Simulation summary

Compound  Space group  Functional  Remark  Result
SrBiAlTiO$_6$  R3  r2SCAN  -  formation energy with respect to competing phases 30 meV atom⁻¹
YInTe$_2$  P6$_3$/mmc  r2SCAN+rVV10  -  formation energy with respect to competing phases 27 meV atom⁻¹
zinc metagermanate (ZnGeO$_3$)  C2/c  r2SCAN  -  formation energy with respect to competing phases 22 meV atom⁻¹
Rb$_5$Ce$_2$GdS$_8$  C2/m  r2SCAN+rVV10  -  formation energy with respect to competing phases 13 meV atom⁻¹
Ba$_2$AgPb$_2$AsTe$_3$  P-6m2  r2SCAN+rVV10  -  formation energy with respect to competing phases 96 meV atom⁻¹
Lu$_{17}$Al$_{15}$O$_{48}$  P-1  r2SCAN  -  formation energy with respect to competing phases 30 meV atom⁻¹
Li2SrRuSi  P4/nmm  r2SCAN  -  formation energy with respect to competing phases 29 meV atom⁻¹; density of states at the Fermi level 0.54 per eV per atom
Zr$_{14}$O$_3$N$_{13}$  Pm  PBEsol  -  formation energy with respect to competing phases 67 meV atom⁻¹
LiVO3·H2O  P21/m  r2SCAN+rVV10  -  formation energy with respect to competing phases 14 meV atom⁻¹
Rh$_5$AgSn$_2$  I4$_1$/amd  r2SCAN  -  formation energy with respect to competing phases 49 meV atom⁻¹; density of states at the Fermi level 0.59 per eV per atom
K$_3$Sc$_4$Te$_8$  C2/m  r2SCAN+rVV10  -  formation energy with respect to competing phases 40 meV atom⁻¹; density of states at the Fermi level 0.20 per eV per atom
AuAl  P4/nmm  r2SCAN  with spin-orbit coupling  formation energy with respect to competing phases 36 meV atom⁻¹
CsCa$_3$Ir  P2$_1$/c  r2SCAN  with spin-orbit coupling  formation energy with respect to competing phases 102 meV atom⁻¹
Cs$_4$TeO$_5$  I4  r2SCAN  -  formation energy with respect to competing phases -63 meV atom⁻¹
In2Nb4N3  P-6m2  r2SCAN  -  formation energy with respect to competing phases 122 meV atom⁻¹; density of states at the Fermi level 0.37 per eV per atom
Ba$_2$PdH$_4$  P2$_1$/m  r2SCAN+rVV10  -  formation energy with respect to competing phases 46 meV atom⁻¹
Pt$_3$Ga$_2$Si$_4$  P4/mbm  r2SCAN  with spin-orbit coupling  formation energy with respect to competing phases 42 meV atom⁻¹
Rb4PbSnGe2  I-4  r2SCAN+rVV10  -  formation energy with respect to competing phases 6 meV atom⁻¹
Mg$_2$Ge$_3$O$_8$  P4$_3$32  HSE06  -  formation energy with respect to competing phases 37 meV atom⁻¹
Bi$_3$SbS$_6$  P2$_1$/m  r2SCAN+rVV10  -  formation energy with respect to competing phases 32 meV atom⁻¹
Li$_3$PtCu$_5$Sn$_3$  Cmc2$_1$  r2SCAN  with spin-orbit coupling  formation energy with respect to competing phases 42 meV atom⁻¹
V$_2$O$_3$(SO$_4$)$_2$  C2  r2SCAN+rVV10  -  formation energy with respect to competing phases 35 meV atom⁻¹
HfZr$_7$Si$_{10}$Se$_2$  Amm2  r2SCAN  -  formation energy with respect to competing phases 9 meV atom⁻¹; density of states at the Fermi level 0.26 per eV per atom
Co$_2$IrPd$_5$Pt$_2$  P4/mmm  r2SCAN  -  formation energy with respect to competing phases 70 meV atom⁻¹
MnCoPtAl  P4/nmm  r2SCAN  -  formation energy with respect to competing phases 26 meV atom⁻¹; density of states at the Fermi level 0.23 per eV per atom
CsHf$_2$PTe$_2$  P-3m1  r2SCAN+rVV10  with spin-orbit coupling  formation energy with respect to competing phases 43 meV atom⁻¹
Eu$_3$GaO  I4/mcm  r2SCAN  -  formation energy with respect to competing phases -13 meV atom⁻¹
BaB$_4$N$_5$H  Pnma  r2SCAN  -  formation energy with respect to competing phases 26 meV atom⁻¹
B$_3$AsO$_6$  P2$_1$2$_1$2$_1$  r2SCAN+rVV10  -  formation energy with respect to competing phases 55 meV atom⁻¹
Ca$_8$Ta$_{16}$O$_{31}$  Pm  r2SCAN  -  formation energy with respect to competing phases 62 meV atom⁻¹
MgRu$_4$Os$_2$Al$_2$Si$_7$  P-1  r2SCAN  -  formation energy with respect to competing phases -9 meV atom⁻¹; E$_{coh}$ 5.80 eV per atom
Ca$_2$Cu$_6$Pt$_7$AuO$_{24}$  P-1  r2SCAN+U  -  formation energy with respect to competing phases 56 meV atom⁻¹